Calculated properties

## Ni2Si (No. 62), interstitial F (F_i) diffusion, fastest direction: [010]
r2SCAN+rVV10 + harmonic transition-state theory on rescaled r2SCAN geometries and vibrations results
remark: not checked against measurements; most of the impurity would be trapped at vacancies, so a measured diffusivity would be lower
base-10 logarithm of the diffusivity D (m²/s) at 100 °C: -11.9
base-10 logarithm of the diffusivity D (m²/s) at 400 °C: -9.7
base-10 logarithm of the diffusivity D (m²/s) at 800 °C: -8.7
effective activation energy of diffusivity, −k_B d(ln D)/d(1/T), at 400 °C: 0.36 eV
log10 of the diffusion pre-exponential factor D_0 (m²/s) at 400 °C: -7.0

## the gas-phase ion-pair formation e⁻ + GeMe3(OSiMe3) → GeMe2(OSiMe3)⁺ + CH3⁻ + e⁻
r2SCAN-D4//ωB97X-D3(BJ) results
remark: not checked against measurements
thermochemical reaction threshold ΔE(0 K): 9.53 eV

## amorphous indium gallium zinc oxide with an atomic ratio of In:Ga:Zn = 4:2:3, O atom (neighbours Ga at 1.86 Å (which has 4 O), Ga at 1.90 Å (4 O), In at 2.18 Å (5 O); 2.46 Å from the defect) at an O vacancy (charge 0; the missing O was bonded to 3 In; nearest metals In at 1.6 Å, In at 2.0 Å, In at 2.2 Å, Ga at 3.0 Å and Zn at 3.2 Å), spectrum broadened by 1 eV, photon energies calibrated using the experimental ZnO peak
r2SCAN with a full core hole results
remark: not checked against measurements; a learned potential made the glass
O K-edge absorption cross section at the 1st of 2 peaks: 1.05 Mb
O K-edge XAS peak cross-section (peak 2 of 2): 1.00 Mb

## Ta(NMe2)5 adsorbed on β-Si3N4(0001) with 6.0 NH2 and 6.0 NH per nm², coverage 0.67 × 10¹⁴ cm⁻², molecular state
r2SCAN+rVV10 results
net charge of the adsorbed species by Bader partitioning: -0.01 e
change in vacuum level on adsorption: 0.14 eV